the gas-phase ion-pair formation e⁻ + HfCl2(NH2) → HfCl(NH2)⁺ + Cl⁻ + e⁻ by PBE0-D3(BJ)//ωB97X-D3(BJ) (remark: not checked against measurements) => thermochemical threshold energy at 0 K 8.53 eV
shorted capacitor of polar (Pca21) Hf0.5Zr0.5O2 (001) on W(110) and under Mo(110), 8 cation planes thick, ordered alloy, bcc W and bcc Mo strained to fit the film, abrupt single-domain model, polarization counted from cubic fluorite, polarized toward the top interface, planes counted from the interface that the polarization points away from by r2SCAN+rVV10 (remark: not checked against measurements) => mean cation Bader charge in cation plane 7 2.66 e, mean cation Bader charge in cation plane 8 2.26 e
interstitial H atom in the vicinity of the a-HfO$_2$/a-InGa$_3$Zn$_2$O$_8$ interface, z = 1.1 Å into a-InGa$_3$Zn$_2$O$_8$ (z = 0 at interface 1), nearest bonded atoms 1 O at q = +1 and 2 Zn at q = -1 by HSE (remark: one site in one model; shallow levels aren't counted) => stable charge across the gap of amorphous InGa3Zn2O8 1 e
polar orthorhombic (space group No. 29) HfO$_2$ co-substituted with La (12.5% of cation sites) and Ge (6.25% of cation sites) plus compensating O-site vacancies (3.12% of O sites), zero external stress, one Hf$_{26}$La$_4$Ge$_2$O$_{62}$ SQS supercell, one domain, index 1 for the long axis and 3 for the polar axis, pointing along P relative to fluorite by HSE (remark: not checked against measurements; the polar phase is strongly distorted) => piezoelectric constant e33 -1.31 C/m², piezoelectric constant e31 -1.90 C/m², piezoelectric constant e32 -0.60 C/m², piezoelectric constant e15 -0.21 C/m², piezoelectric constant e24 0.65 C/m²
hydroxylated β-Ga2O3(010), with 5.8 terminal OH and 5.8 bridging OH per nm², reaction OH* + CF3COOH → O2CCF3* + H2O (surface group's replacement), 1.37 nm² cell by r2SCAN+rVV10 (remark: not checked against measurements; no saddle was found; the barrier from the intact adsorbed state is unknown) => activation barrier (from the start of the path) 0.00 eV, overall barrier (largest rise from any state to a later one, desorption included) 0.91 eV
gas-phase reaction Mo(cyclo[CH2CHCHCHCHCHCH])(CO)2 + SiH3NHSiH3 → MoH(cyclo[CH2CHCHCHCHCHCH])(N(SiH3)2)(CO)2, second reactant: a molecular model of an imide bridge; surface modeled: silicon nitride by r2SCAN-D4//ωB97X-D3(BJ) (remark: not checked against measurements) => activation enthalpy at 298 K (from separated reactants, singlet path) -18.6 kJ/mol
Sc-doped wurtzite AlN with Sc on 8.33% of cation sites, (0001)-oriented film at -2% biaxial strain, single Al$_{44}$Sc$_4$N$_{48}$ special quasirandom structure, lowest unconstrained polarization-switching path found for 48 formula units by HSE06 on r2SCAN+rVV10 geometries (remark: not checked against measurements) => switching barrier 83.1 meV per formula unit
clean Cu(111), Si atom (in ClH2Si; bonded to 2 H and Cl, and to 3 Cu of the surface) of reacted SiH3Cl (split into ClH2Si (on Cu) and H (on Cu)), adsorption density 1.14 nm⁻² by RPBE ΔSCF on r2SCAN+rVV10 geometries (remark: its lab check passed, but had no case like this; other products may be lower) => core-level Si 2p3/2 binding energy (from the Fermi level, calibrated to one measured line) 100.28 eV